B-tantalum pentoxide, Ag dopant on a Ta site (Ag_{Ta}) by DD-RSH-CAM → zero-phonon line energy E_ZPL for capture of an electron by the defect with charge -2 3.37 eV, structural relaxation energy after a defect of charge -2 captures an electron 1.08 eV, ⟨ħω⟩ (e⁻ capture, initial q = -2) 80 meV, Huang–Rhys factor S (lower bound, electron capture, q = -2) 13.4, classical ΔE_b for nonradiative electron capture at charge -2 1.21 eV, emission peak energy for radiative electron capture in charge state -2 2.29 eV
rhombohedral indium monoselenide, Ge dopant on a Se site (Ge_{Se}), on the 3a site with 3 In neighbours at a mean 2.65 Å by HSE06 → ZPL (h⁺ capture at q = -1) 0.65 eV, reorganization energy for hole capture by the q = -1 defect 0.24 eV, mean energy of the phonons coupled to hole capture by a centre of charge -1 12 meV, lower limit of the Huang-Rhys parameter for hole capture at q = -1 19.8, crossing-point barrier for nonradiative multiphonon hole capture by the center in charge state -1 0.18 eV, emission peak energy for radiative hole capture in charge state -1 0.41 eV
free-standing β-Ga2O3 (001) slab (C2/m phase) with 6 cation layers, indexed on a 12.2 × 3.0 × 5.8 Å cell, 2×1 cell, with 1 H2O taken up on each face per 37 Å² cell by r²SCAN+rVV10 (remark: not checked against measurements; sensitive to the arrangement of H; the k-mesh can miss a band edge) → mean electron affinity χ of the two faces, referenced to the bulk conduction band minimum 4.18 eV
a-C:H (36% H) containing one added Li atom, charge +1, mean over cells by r2SCAN (remark: the glass is a bond-switching model) → Bader charge of lithium (Li) at the saddle point of the diffusion hop 0.93 e, net spin moment at the migration saddle point 0 Bohr magnetons, nearest-neighbor distance of Li at the transition state of migration 1.94 angstrom, deformation energy of the glass at the diffusion transition state 0.17 eV
gas-phase dissociative electron attachment e⁻ + SiH2Et → SiHEt + H⁻ by ωB97M-V//ωB97X-D3(BJ) (remark: not checked against measurements) → thermochemical threshold at 0 K 1.99 eV
AlAu2Zr3 (Fd-3m), r2SCAN structure by PBEsol + Boltzmann transport with a constant mean free path (remark: the same calculation in r2SCAN missed its lab check) → Hall carrier density at 295 K from the absolute value of the average Hall coefficient 1.30 ×10²² cm⁻³, carrier Hall mobility normalised to a mean free path of 1 nm at 295 K 1.66 cm2/V·s
gas-phase dissociation Si(OMe)3(StBu)⁺ → Si(OMe)3 + StBu⁺ (rearranged) by ωB97M-V//ωB97X-D3(BJ) (remark: not checked against measurements) → D(0 K) 2.19 eV
gas-phase dissociative electron attachment e⁻ + AlMe2Ph → AlMe2 + Ph⁻ by CCSD(T)//ωB97X-D3(BJ) (remark: not checked against measurements) → thermochemical threshold at 0 K 2.97 eV
cyclo[CCHCHCHCH]* on Si-terminated HfSi(210) (b < c < a setting) by r²SCAN+rVV10//rev-vdW-DF2 (remark: the same calculation in rev-vdW-DF2 missed its lab check) → reaction energy of formation from gaseous CH4 and gaseous H2 5.39 eV
MoOF4···cyclo[OSiH2OSiH2OSiH2] reactant complex leading to MoO(OSiH2OSiH2OSiH2F)F3 in the gas phase, singlet; second reactant: a molecular model of a siloxane ring of three Si; surface modeled: silica by ωB97X-D3(BJ) → Mo–F distance (bond broken in the reaction) 1.85 angstrom, Mo–F Mayer BO (bond cleaved in the reaction) 0.86, Si–O distance (bond broken in the reaction) 1.68 angstrom, Si–O Mayer BO (bond cleaved in the reaction) 0.90, r(Mo–O) for the bond made in the reaction 2.42 angstrom, Mayer bond order (MBO) of the Mo–O bond created during the reaction 0.21
the gas-phase dissociative ionization e⁻ + RuCl(NH2) → RuCl + NH2⁺ + 2 e⁻ by PBE0-D3(BJ)//ωB97X-D3(BJ) (remark: not checked against measurements) → thermochemical threshold at 0 K 14.15 eV
gas-phase reaction Hdmap → CH3NCH2CH(CH3)OH + CH3, Hdmap: 1-dimethylamino-2-propanol by a collision-limit estimate on PBE0-D3(BJ) with Lindemann falloff (remark: not checked against measurements) → log10 of the upper limit to the rate constant in s⁻¹ at 300 °C in 100 Pa of N2 -8.9